Calculated properties

| Formula | Space group | System | Theory | Remark | Result |
|---|---|---|---|---|---|
| AlGeP | P3m1 | tin replacing germanium (next to 1 Al and 3 Ge), 1 in 8 | HSE06 | doubtful: it includes the strain energy of another functional's geometry | substitution energy E_sub 0.59 eV |
| K2TlVSe4 | I-42m | (001) surface, 7.6 Å film | HSE06 | - | calculated bandgap energy 2.33 eV |
| InAl2N3 | R3 | neutral N vacancy (site 4 of 4), 24-atom cell, from the pure elements | MACE-MPA-0 (machine-learned potential) | - | E_f 4.92 eV |
| La4BiAsSe2 | P2/m | neutral bismuth self-interstitial, 32-atom cell, from the pure elements | PBEsol | - | E_f 2.78 eV |
| BaSrAg2Te2F2 | P4mm | - | HSE06 | - | calculated maximum bandgap in the neighbourhood of the Fermi energy 2.294 eV; calculated highest occupied to lowest unoccupied eigenvalue gap 2.294 eV |
| LaIrSn3 | I4mm | - | r2SCAN+SOC | - | atomic volume 25.3 Å³ per atom |
| SnGe3Te4 | Pm | neutral germanium antisite on the tellurium site (site 3 of 4), 32-atom cell, from the pure elements | r2SCAN+rVV10 | - | E_f 1.58 eV |
| TiVC2(11-20) surface | P63/mmc | 4.5 Å film | PBEsol | - | density of electronic states g(E) within roughly 0.2 eV on either side of the Fermi level 0.544 states/eV per atom |